First-principles data

Q: What does HSE06 give for As substituting for Al (AsAl) in ordered Sc<sub>0.125</sub>Al<sub>0.875</sub>N (Cm, No. 8) (alloy with ordered site occupancy, 2a crystallographic site with 4 adjacent nitrogen atoms, 1.91 Å away on average)?
A: The distance from the As atom to its nearest neighbour, N (charge -4) is 2.06 Å and the displacement of the As atom from the lattice site (charge -4) is 0.94 Å.

Q: What does B2GP-PLYP-D3(BJ)//ωB97X-D3(BJ) give for the gas-phase ion-pair formation e⁻ + MoCl2(NCMe)2 → MoCl(NCMe)2⁺ + Cl⁻ + e⁻ (NCMe: acetonitrile) (remark: not checked against measurements)?
A: The thermochemical threshold energy at 0 K is 6.15 eV.

Q: What does HSE06 on r²SCAN geometries give for an O atom (bonded to 2 In and 2 Zn; 3.97 Å from the defect) at interstitial H (charge +1; as a hydroxyl; nearest metals Zn at 2.2 Å, Zn at 2.5 Å, In at 2.6 Å, In at 2.8 Å and In at 2.8 Å) in amorphous 1:1:2 indium-gallium-zinc oxide (remark: such values missed their lab check; a learned potential made the glass; the sign means little, as η is near 1)?
A: The quadrupole coupling C_Q of ¹⁷O is 1.46 MHz.

Task: estimate the scalar-relativistic MP2 result for an isolated pair of neutral Zr and Sb atoms (lowest electronic state found, relative to the separate atoms) (remark: not checked against measurements).
Answer: interaction energy (0.9 Å apart) 374.5 eV, interaction energy (1 Å apart) 243.5 eV, interaction energy (1.1 Å apart) 162.9 eV, interaction energy (1.2 Å apart) 110.4 eV, interaction energy (1.3 Å apart) 74.47 eV and interaction energy (1.4 Å apart) 50.07 eV

Q: What does RPBE//rev-vdW-DF2 give for the reaction CH2NC* → CH2* + CN* on Si-terminated CoSi2(111) (remark: not checked against measurements)?
A: The reaction energy (each species adsorbed separately) is -0.12 eV.

Task: estimate the rev-vdW-DF2 result for conversion of surface-bound cyclo[C(CHCH)CHCHCHCHCH] to cyclo[C(CHC)CHCHCHCHCH] by O adatoms, with OH* as co-product, on Mo(111).
Answer: C-H distance in the transition state (breaking bond) 1.46 Å, H-O distance in the transition state (forming bond) 1.23 Å, magnitude of the transition state's imaginary frequency (rigid slab) 1371 cm-1, net Bader charge on the adsorbate in the transition state -2.60 e and zero-point correction to the forward barrier -0.11 eV

Q: What does r²SCAN+rVV10 give for the reaction SiHCl3(g) → SiCl3* + H* (dissociative adsorption) at the two atoms of one dimer (bare Ge and bare Ge) on otherwise hydrogen-covered germanium (001)-(2×1) surface (A = 2.56 nm² per surface cell) (remark: not checked against measurements)?
A: The adsorption energy before reaction (negative if bound) is -0.41 eV and the reaction energy (from the separated reactants to the product) is -1.90 eV.

Q: What does HSE06 on r²SCAN+rVV10 geometries give for substitutional Y on the Hf site with a paired O vacancy at the 180° domain boundary on the (010) plane in polar Pca2₁ HfO<sub>2</sub> (with the tetragonal pattern reversed and the polar layers in register, which is locally Pbca, charge +1, defect at (0, 0, 0) and (0.25, -0.25, -0.25) of the non-polar parent's cell, 3-fold O site, one defect per 53 Å² of wall, wall moving with oxygen staying in its cation tetrahedron) (remark: not checked against measurements)?
A: The barrier for the same area of wall without the defect is 1.934 eV.

Task: estimate the r²SCAN-D4/SMD//B3LYP-D4 result for the aqueous cleavage of the Si-Cl bond of SiCl(OH)2-Cl by HF (3 further explicit waters, etchant at 1 mol/L, associative path) (remark: this method missed its lab check; the change with temperature is unreliable).
Answer: log10 of the Eyring rate per bond in s⁻¹ (80 °C, 1 mol/L of etchant) 5.3

Q: What does HSE06 (relaxed in HSE06) give for the nitrogen-on-oxygen substitutional defect in InGaZnO<sub>4</sub> (amorphous) (O site with Ga–O = 2.02 Å and In–O = 2.11, 2.16, 2.29 Å before defect formation, E<sub>F</sub> = E<sub>CBM</sub>, chemical potentials from ½N<sub>2</sub> and ½O<sub>2</sub>) (remark: a learned potential made the glass; not checked against measurements, and a related check on crystals missed; one site in one model; includes a lasting rearrangement of the glass)?
A: The formation energy (charge +1) is 5.89 eV.

Q: What does r²SCAN+rVV10 give for pseudomorphic zinc on gold (111) (remark: this method missed its lab check on wetting)?
A: The energy per atom to add monolayer 1 from the unstrained bulk metal (negative if it wets) is -0.08 eV, the energy per atom to add monolayer 2 from the unstrained bulk metal is -0.03 eV, the energy per atom to add monolayer 3 from the unstrained bulk metal is -0.01 eV, the change in surface energy from the first monolayer, against the bulk metal is -0.17 J/m², the binding energy per atom of the first monolayer against free atoms (positive if bound) is 1.76 eV and the energy per atom to bury the first monolayer under the substrate's top layer is -0.28 eV.

Q: What does r²SCAN on r²SCAN+rVV10 geometries give for Sc_Al at the 180° domain wall parallel to (10-10) in hexagonal wurtzite AlN (zigzag inversion domain boundary IDB*, +2% biaxial strain in the basal plane, charge state 0, one defect per 93 Å² of wall area) (remark: not checked against measurements)?
A: The binding energy to the wall (positive if they attract) is 0.126 eV and the size of its energy difference between the two domains is 0.000 eV.